DFT results

BaSr₂O₃ (space group P3̄m1), neutral Vac_{Sr}, 24-atom cell; r2SCAN; net spin magnetisation per cell 2 μ_B; largest on-site spin moment 0.217 μ_B
ordered Si₀.₅Ge₂.₅N₄ (space group Pm), neutral Vac_{N} (site 5 of 8), 28-atom cell; PBE+D3 (remark: doubtful); net spin magnetisation per cell 0.371 μ_B; largest on-site spin moment 0.098 μ_B
STO (SrTiO₃) (space group P4/mmm), vanadium-for-titanium substitution, under +1.5% of biaxial strain in the (001) plane, 25% V; BLYP; net spin magnetisation per cell 1 μ_B; largest on-site spin moment 0.715 μ_B
SnSi₁₃ (space group R3), neutral Vac_{Si} (site 1 of 5), 42-atom cell; PBEsol (remark: doubtful); net spin magnetisation per cell 0.209 μ_B; largest on-site spin moment 0.011 μ_B
RbMnSb (space group P4/nmm), vanadium-for-manganese substitution, under -1.5% of biaxial strain in the (001) plane (on the ordered crystal's own axes), 1 in 8; SCAN; net spin magnetisation per cell 2 μ_B; largest on-site spin moment 4.095 μ_B
GeSi2 (space group P-1), neutral Ge vacancy (next to 2 Ge and 2 Si), 24-atom cell; PBE (remark: doubtful); net spin magnetisation per cell 0.104 μ_B; largest on-site spin moment 0.014 μ_B
Mg₂ZnO₃ (space group P3̄m1), Cu_{Zn}, 1 in 4; PBEsol; net spin magnetisation per cell 0.999 μ_B; largest on-site spin moment 0.604 μ_B
MgCd₂SeTe₂ (space group P3m1), Bi_{Se}, 1 in 4; r2SCAN; net spin magnetisation per cell 1 μ_B; largest on-site spin moment 0.309 μ_B
rock-salt strontium telluride, neutral Vac_{Sr}, 32-atom cell; r2SCAN (remark: doubtful: the moment doesn't fit the electron count, so bands are partly filled on this k-mesh); net spin magnetisation per cell 1.236 μ_B; largest on-site spin moment 0.092 μ_B
SiO2 (space group P1), Ga substituting for Si (site 1 of 4), 1 in 8; PBEsol; net spin magnetisation per cell 1 μ_B; largest on-site spin moment 0.213 μ_B
Ba2FeTaO6 (space group P4/mmm), N substituting for O (next to 1 Ta), 8.33% N; PBE; net spin magnetisation per cell 8.452 μ_B; largest on-site spin moment 3.443 μ_B
InGa3Se4 (space group P3m1), Pb substituting for In, 1 in 4; revPBE+D3(BJ) (remark: doubtful: the moment doesn't fit the electron count, so bands are partly filled on this k-mesh); net spin magnetisation per cell 0.667 μ_B; largest on-site spin moment 0.133 μ_B
LiH (space group Fm-3m), Pb substituting for Li, 1 in 27; PBEsol (remark: doubtful); net spin magnetisation per cell 0.085 μ_B; largest on-site spin moment 0.004 μ_B
In₂GeSiO₇ (space group Cm), neutral Vac_{In}, 33-atom cell; revPBE; net spin magnetisation per cell 3 μ_B; largest on-site spin moment 0.348 μ_B
InHF₂ (space group P4/mmm), O_{F}, 6.25% O; PBE; net spin magnetisation per cell 0.999 μ_B
chromium(III) fluoride (CrF₃) (space group R3̄c), Co_{Cr}, 1 in 8; PBEsol (remark: doubtful); net spin magnetisation per cell 21 μ_B
B1 sodium hydride, neutral Vac_{Na}, 32-atom cell; PBE; net spin magnetisation per cell 1 μ_B; largest on-site spin moment 0.025 μ_B
defect chalcopyrite mercury gallium selenide, neutral Vac_{Ga} (site 2 of 2), 35-atom cell; PBEsol; net spin magnetisation per cell 0.998 μ_B; largest on-site spin moment 0.125 μ_B
WMoS4, Ga substituting for W in a sheet, 25% Ga; PBE (remark: doubtful: the moment doesn't fit the electron count, so bands are partly filled on this k-mesh); net spin magnetisation per cell 0.581 μ_B; largest on-site spin moment 0.089 μ_B
zinc-blende hafnium carbide, neutral Vac_{Hf}, 32-atom cell; r2SCAN (remark: doubtful: the moment doesn't fit the electron count, so bands are partly filled on this k-mesh); net spin magnetisation per cell 2.23 μ_B; largest on-site spin moment 0.220 μ_B
rhombohedral Bi2Se3 (space group R-3m), P substituting for Se (3-fold site), 4.76% P; PBE+D3(BJ) (remark: doubtful: the moment doesn't fit the electron count, so bands are partly filled on this k-mesh); net spin magnetisation per cell 0.542 μ_B; largest on-site spin moment 0.073 μ_B
AgPS₃ (space group C2/m), neutral Pᵢ, 30-atom cell; MS2; net spin magnetisation per cell 1 μ_B; largest on-site spin moment 0.181 μ_B
perovskite potassium magnesium fluoride, Ga_{Mg}, 1 in 8; PBEsol; net spin magnetisation per cell 0.999 μ_B
ordered W₀.₅Mo₀.₅S₁.₅Te₀.₅ (space group P3m1), neutral Vac_{S} (site 6 of 6), 48-atom cell; PBE; net spin magnetisation per cell 0.000 μ_B; largest on-site spin moment 0.000 μ_B
Ge3N4 (space group I-43d), C substituting for N, 6.25% C; RPBE; net spin magnetisation per cell 1 μ_B; largest on-site spin moment 0.240 μ_B
Li₆MgCl₈ (space group I4/mmm), Co_{Li}, 1 in 12; PBE; net spin magnetisation per cell 2 μ_B; largest on-site spin moment 1.772 μ_B
NaAlSTe (space group Pmm2), Sb_{Te}, 1 in 8; PBE; net spin magnetisation per cell 0.926 μ_B; largest on-site spin moment 0.622 μ_B
ordered Ga₀.₅Al₁.₅BN₃ (space group P31m), Hg_{B}, 25% Hg; revTPSS; net spin magnetisation per cell 1 μ_B; largest on-site spin moment 0.175 μ_B
Ga₃Al₂NP₄ (space group R3m), S_{P} (site 3 of 4), 6.25% S; r2SCAN (remark: doubtful); net spin magnetisation per cell 0.355 μ_B; largest on-site spin moment 0.028 μ_B
ordered Zr₀.₅Ti₀.₅N (space group R3̄m), vanadium-for-titanium substitution, 25% V; PBEsol (remark: doubtful); net spin magnetisation per cell 0.953 μ_B
TaNbO₅ (space group Pm), P_{O} (site 5 of 5), 1 in 20; PBE; net spin magnetisation per cell 0.999 μ_B; largest on-site spin moment 0.348 μ_B
wurtzite AlN (space group P63mc), C substituting for N, 6.25% C; PBEsol; net spin magnetisation per cell 1 μ_B; largest on-site spin moment 0.175 μ_B